Simulation summary

Within ωB97M-V/SMD//B3LYP-D4 with 12 explicit outer waters, the aqueous equilibrium [La(C2O4)(H2O)6]⁺ + C2O4²⁻ ⇌ [La(C2O4)2(H2O)4]⁻ + 2 H2O (ligand, in any protonation state: oxalate) (remark: this method missed its lab check; the method's mean absolute error on like measurements is 2.5 log units) is found to have a log K for binding at 25 °C of 4.1 and a standard reaction free energy ΔG° at 25 °C of -23.7 kJ mol⁻¹. Within HSE, C on N's site near the interface of Al2O3 on GaN(0001) (1.5 Å into the GaN from interface 1, the Ga face, (0001), of GaN against Al2O3) (remark: one site in one model; a metastable level; includes a wider rearrangement of the stack; its depth differs with its charge; this method missed its lab check) is found to have a defect transition level (+3/+2) above E_V of GaN of 0.99 eV. An O atom (bonded to 2 In and 1 Ga; 3.28 Å from the defect) at an O vacancy holding two H (charge 0; as two H on metals; the missing O was bonded to 2 In and 1 Ga; nearest metals Ga at 1.9 Å, In at 2.0 Å, In at 2.1 Å, In at 3.4 Å and In at 3.8 Å) in In-Ga-O in the amorphous phase (In:Ga at. ratio 2:1) was studied in r²SCAN (remark: such values missed their lab check; a learned potential made the glass; the structure isn't a minimum in HSE06; includes a lasting rearrangement of the glass), where its ¹⁷O quadrupole coupling constant (C_Q) equals 5.44 MHz and its asymmetry parameter η of the electric field gradient tensor equals 0.70. N on Si's site with added H near the interface of pseudomorphic Si0.5Ge0.5 on Si(001) (3.1 Å into the Si from interface 1) was studied in HSE (remark: one site in one model), where its integrated spin density in charge state 0 equals 0.00 μB. the reaction Al(CH3CH(CH2)CH3)(Cp)* → Al(Cp)* + CH3CH(CH2)CH3* on Al-terminated Ni2Al3(10-11) was studied in rev-vdW-DF2 (remark: this method puts whole depositions too far uphill), where its reaction energy with each species adsorbed separately equals -0.38 eV. Within HISS, a Si3≡Si• dangling bond near the HfSiO4/Si(001) interface (0.6 Å into the Si from interface 1, the upper (001) face of Si against HfSiO4, total charge 0, reaction: Si-H + HF → Si-F + H2) (remark: one path at one site in one model; not checked against measurements) is found to have an initial-state energy E_IS referenced to the isolated neutral passivated dangling bond and HF(g) of -0.24 eV, a transition-state energy relative to the isolated neutral passivated site and gas-phase HF of 1.30 eV, a final-state energy relative to the isolated neutral passivated site and gas-phase HF of -0.50 eV and a reaction energy from isolated reactants to isolated products of -0.68 eV. One Ar atom in amorphous SnO2 network (at one cell's bottleneck, in a ring of 5 Sn and 5 O atoms, centred 1.1 Å from the nearest atom of the undisturbed glass, closest contact Ar to O 2.54 Å) was studied in r2SCAN+rVV10 (remark: not checked against measurements; a learned potential made the glass; bonds of the glass change; a lower path may be missing), where its gas permeation barrier, taken as the maximum insertion energy along the easiest path through the glass with respect to the free gas equals 4.96 eV, its bottleneck energy of the easiest diffusion path through the glass, relative to the most stable site equals 3.10 eV and its ZPE-corrected minus uncorrected permeation barrier equals 0.03 eV. The point defect Au_Al in indium aluminum phosphide InAl3P4 in P-43m, no. 215 (an ordered alloy) was studied in r²SCAN (remark: this charge state isn't settled), where its Q_Bader(Au), q = 0 equals -0.12 e. Within RPBE on r2SCAN geometries, one impact of a neutral 25 eV He atom on F-modified Si(100) (13.5 F nm⁻² added to the bare p(2×2) buckled-dimer reconstruction) (incident along the normal, on a line that passes 0.72 Å from F 1.0 Å above the top and 1.81 Å from Si 0.2 Å below the top, slab at 0 K, at the moment of the greatest force on the projectile) (remark: not checked against measurements; one trajectory, not a mean) is found to have a PE vs. resting slab + distant projectile of 15.32 eV. An O atom (bonded to 3 Ga; 3.68 Å from the defect) at an O vacancy with one H 3.9 Å away (charge -1; as H on metal; the missing O was bonded to 2 Ga and 1 Zn; the metals nearest to the vacant site are Zn at 1.2 Å, Ga at 1.8 Å, Ga at 2.2 Å, Zn at 3.1 Å and Zn at 3.6 Å) in amorphous In-Ga-Zn oxide (In:Ga:Zn = 1:3:2) was studied in LAK on r2SCAN geometries (remark: such values missed their lab check; a learned potential made the glass; metals trap two of the electrons, and in HSE06 such forms are almost never as stable as charge +1; includes a lasting rearrangement of the glass), where its ¹⁷O quadrupole coupling constant (C_Q) equals 4.94 MHz. The Y_Hf–W_Hf center in hafnium zirconium oxide HfZrO4 in Pc, no. 7 (polar orthorhombic phase, Hf and Zr in alternate (001) planes, charge -1, spin 1, about C1 symmetry, nucleus: Hf with 7 O at 2.05 to 2.25 Å, 3.53 Å from the atom with the most spin) was studied in r2SCAN on HSE06 geometries (remark: hardly checked against measurements for such a metal; the isotropic part lacks core polarization), where its A_iso(¹⁷⁷Hf) equals 4.11 MHz and its ¹⁷⁷Hf dipolar HFC A_dip (A∥ = A_iso + 2A_dip) equals 0.27 MHz. Within optB88-vdW//rev-vdW-DF2, the Ir(acac)3* → Ir(acac)2* + acac* step on iridium (211) bearing 5.5 adsorbed NH per nm² (1.82 nm² cell, acac: acetylacetonate) (remark: the same calculation in rev-vdW-DF2 missed its lab check on clean surfaces' barriers; the layer rearranges into a higher form than its reference, and a lower one may exist; the search may have missed a lower arrangement of the layer; DFT didn't follow the whole path) is found to have a transition-state energy relative to the adsorbed reactant of 1.80 eV and a TS energy vs. gas-phase reactant of 0.38 eV.